| Crystal | Symmetry | Case | Functional | Remark | Electron affinity [eV] | measured |
|---|---|---|---|---|---|---|
| (110)-oriented Ni<sub>3</sub>Rb<sub>2</sub>S<sub>4</sub> surface | #69 | slab thickness = 7.5 Å | HISS | - | 3.24 | - |
| BaPb2C2O6F2 | R-3m | sheet, 2 layers | HSE06 hybrid DFT | - | 1.00 | - |
| scandium oxide chloride (ScOCl) | - | Te atom occupying a Cl lattice site in a sheet, 1 in every 8 substituted | mTASK | doubtful | 4.91 | - |
| HfSTe | #10 | isolated sheet, thickness 1 layer | HSE12 | - | 4.88 | - |
| (100)-oriented Sr<sub>2</sub>TeH<sub>2</sub> surface | #139 | slab thickness = 8.2 Å | optB88-vdW | - | 0.95 | - |
| FrAuI2Cl | I4/mmm | (100) surface, 16.2 Å film | DFT (PBEsol) | - | 4.88 | - |
| Rb<sub>2</sub>TeO<sub>2</sub>F<sub>4</sub> | - | (110)-oriented film, approximately 10 Å in thickness, {10-10}-oriented in the parent hexagonal frame, thallium in place of the outermost rubidium | r2SCAN meta-GGA | - | 2.84 | - |
| Cu2ZnSiO4 | C2/m | (010) surface, 5.6 Å film | r²SCAN+rVV10 | - | 3.62 | - |
| (110)-oriented Hf<sub>3</sub>Ba<sub>2</sub>O<sub>8</sub> surface | #12 | slab thickness = 5.7 Å | HSE06 hybrid DFT | - | 1.31 | - |
| K2CuNbSe4 | Fddd | (010) surface, 16.7 Å film | r2SCAN meta-GGA | - | 3.53 | - |
| (0001)-oriented CrInO<sub>3</sub> surface | #148 | slab thickness = 9.4 Å | HISS | - | 2.47 | - |
| HCdOF | - | (010)-oriented film, thickness ≈ 11 Å, indices referred to the ordered cell | DFT (PBEsol) | - | 4.77 | - |
| KCdBiCl6 | P312 | (11-20) surface, 13.8 Å film | HSE06 hybrid DFT | - | 3.21 | - |
| VZrHfS<sub>6</sub> | #8 | isolated sheet, thickness 1 layer | r²SCAN+D3(BJ)-ATM | - | 6.10 | - |
| platinum ditelluride (PtTe<sub>2</sub>) | #12 | isolated sheet, thickness 1 layer | DFT-LDA | - | 4.37 | - |
| (001)-oriented GeSi<sub>2</sub> surface | #53 | film thickness: 8.3 Å, termination: H | r2SCAN meta-GGA | - | 3.55 | - |
| (010)-oriented AlIn<sub>2</sub>As<sub>3</sub> surface | #44 | slab thickness = 18.9 Å | r2SCAN meta-GGA | - | 4.04 | - |
| UOSe | P4/nmm | (100) surface, 5.7 Å film | r2SCAN meta-GGA | - | 4.11 | - |
| burnt lime (CaO) | #194 | (10-10) surface, slab thickness = 10.3 Å | DFT (PBEsol) | - | 1.36 | CaO (Fm-3m): electron affinity = 0.8 eV (approximate) |
| (010)-oriented ordered Cd<sub>0.5</sub>Zn<sub>0.5</sub>S surface | #8 | slab thickness = 3.9 Å | r2SCAN meta-GGA | - | 3.45 | - |
| FrNbF6 | R-3 | (11-20) surface, 12.2 Å film | HSEsol | - | 3.67 | - |
| (110)-oriented GaAuZr surface | #216 | slab thickness = 4.4 Å | HISS+SOC | - | 3.84 | - |
| Al5P3Sb2 | Imm2 | (100) surface, 8.1 Å film | DFT-LDA | - | 4.41 | - |
| (001)-oriented AgBS<sub>2</sub> surface | #15 | slab thickness = 11.6 Å | LAK | - | 3.94 | - |
| CdZn2S3 | R3m | (11-20) surface, 7.8 Å film | HISS | - | 3.39 | - |
| (100)-oriented AgRbO<sub>2</sub> surface | #63 | slab thickness = 4.6 Å | HSE06 hybrid DFT | - | 1.59 | - |
| (010)-oriented Ge<sub>3</sub>Se<sub>4</sub> surface | #12 | slab thickness = 7.4 Å | r²SCAN+SOC | - | 4.60 | - |
| tritin tetraoxide (Sn<sub>3</sub>O<sub>4</sub>) | #55 | (100) surface, slab thickness = 18.2 Å | r2SCAN meta-GGA | - | 4.20 | - |
| (11-20)-oriented ordered In<sub>0.6</sub>Ga<sub>0.4</sub>As<sub>0.4</sub>Sb<sub>0.6</sub> surface | #160 | slab thickness = 4.4 Å | r2SCAN meta-GGA | - | 3.68 | - |
| (110)-oriented Fr<sub>2</sub>TeS<sub>2</sub> surface | #36 | slab thickness = 6.4 Å | r2SCAN meta-GGA | - | 1.34 | - |
| barium metatantalate (BaTa<sub>2</sub>O<sub>6</sub>) | #162 | (10-11) surface, slab thickness = 10.7 Å | HSE06 hybrid DFT | - | 2.10 | - |
| (001)-oriented KGeTe<sub>3</sub> surface | #2 | slab thickness = 6.5 Å | HSE06 hybrid DFT | - | 3.27 | - |